DFT results

Within r2SCAN+U, Mg2InWO6 (P1) is found to have an elastic tensor component C44 of 80.3 GPa, an elastic tensor component C55 of 75.7 GPa, an elastic tensor component C66 of 85.3 GPa, an elastic tensor component C14 of 7.6 GPa, an elastic tensor component C15 of -7.4 GPa and an elastic tensor component C16 of 7.2 GPa.